{"formula": "tetragonal TaCoGe", "sg": "P4/nmm, #129", "xc": "MACE-MPA-0 (machine-learned potential)", "lowest optical phonon at the zone centre (negative if imaginary) [cm⁻¹]": 83.61}
{"formula": "tetragonal Ti2VAg", "sg": "P4_2/mmc, #131", "xc": "PET-MAD-S 1.6 (machine-learned potential)", "volume [Å³ per atom]": 16}
{"formula": "V2Co3", "sg": "I4/mmm", "case": "at 16 GPa", "xc": "MS-B86bl", "volume [Å³ per atom]": 11}
{"formula": "tetragonal Au2In", "sg": "I4/mcm, #140", "xc": "LDA", "density of states within about 0.2 eV of the Fermi level [states/eV per atom]": 0.265}
{"formula": "BaLa3", "sg": "P4/mmm", "xc": "PET-MAD-S 1.6 (machine-learned potential)", "shear modulus (Hill average) [GPa]": 6.09, "Young's modulus (Hill average) [GPa]": 16.50, "elastic constant C11 [GPa]": 36.30, "elastic constant C12 [GPa]": 7.85, "elastic constant C13 [GPa]": 15.53, "elastic constant C33 [GPa]": 21.84}
{"formula": "trigonal Ca2GeSe3", "sg": "P-3m1, #164", "case": "cell parameters taken from Ca2SnSe3", "xc": "PBEsol", "calculated smallest direct gap [eV]": 1.484}
{"formula": "monoclinic Ag2LaYSe4", "sg": "P2/m, #10", "xc": "r2SCAN", "density [g/cm³]": 6.257, "mean distance to the nearest neighbour [Å]": 2.907, "lattice constant a [Å]": 6.851, "lattice constant b [Å]": 4.270, "lattice constant c [Å]": 7.415, "β of the conventional cell [°]": 111.7}
{"formula": "tetragonal Ba2ZrGeO6", "sg": "P4/mmm, #123", "case": "cell parameters taken from Ba2ZrSnO6", "xc": "HSE06", "calculated smallest direct gap [eV]": 3.039}
{"formula": "NiAuIn", "sg": "Imma", "xc": "MACE-MPA-0 (machine-learned potential)", "shear modulus (Hill average) [GPa]": 40.36, "Young's modulus (Hill average) [GPa]": 105.7, "Poisson's ratio (Hill average)": 0.310, "longitudinal speed of sound in a polycrystal [km/s]": 3.681, "transverse speed of sound in a polycrystal [km/s]": 1.931, "elastic Debye temperature [K]": 241.2}
{"formula": "orthorhombic K2NaLiZn2Se4", "sg": "C222, #21", "xc": "WC", "volume [Å³ per atom]": 24}
{"formula": "monoclinic Sc3Se2S2", "sg": "C2/m, #12", "case": "+3% (001) biaxial strain", "xc": "vdW-DF-C09", "calculated band gap [eV]": 0.0}
{"formula": "trigonal GeBi4Te7", "sg": "P-3m1, #164", "case": "[1-100]–[0001] shear strain: +4.5%", "xc": "HSE06", "calculated smallest direct gap [eV]": 0.914, "lab value": "unstrained GeBi4Te7 (P-3m1): band gap = 0.21 eV (electrical resistivity)"}